With HSE06 on r2SCAN geometries, we obtain for a Zn atom (bonded to 4 O; to 3 O without the defect; 3.82 Å from the defect) at an O vacancy (charge 0; the missing O was bonded to 3 In; nearest metals In at 1.9 Å, In at 2.1 Å, In at 2.4 Å, Ga at 3.3 Å and Ga at 3.6 Å) in amorphous InGaZnO4 of low density (4.75 g/cm³) (remark: such values missed their lab check; a learned potential made the glass) a quadrupole coupling C_Q of ⁶⁷Zn of 37.5 MHz.

With ωB97M-V//r2SCAN+rVV10, we obtain for the reaction Sn-O-H* + Hf(NMe2)4 → Sn-O-Hf(NMe2)3* + HNMe2 (next cycle's ligand exchange; following O-H* + SnCl4 → O-SnCl3* + HCl and then O-SnCl3* + H2O → O-SnCl2(OH)* + HCl and then O-SnCl2(OH)* + H2O → O-SnCl(OH)2* + HCl and then O-SnCl(OH)2* + H2O → O-Sn(OH)3* + HCl; the grafted Sn is bonded to one O and one OH of the surface) on silanol-terminated SiO2(101) in the α-cristobalite structure, αOH = 4.9 OH/nm² (single silanols only) (surface supercell of 1.63 nm²) (remark: r2SCAN+rVV10 missed its lab check on barriers; a lower path may exist; other bonds change too) an activation barrier (from the adsorbed state) of 0.42 eV, a transition-state energy (relative to the separated reactants) of -2.25 eV, a reverse barrier (from the adsorbed products) of 1.06 eV and an overall barrier (largest rise from any state to a later one, desorption included) of 1.66 eV.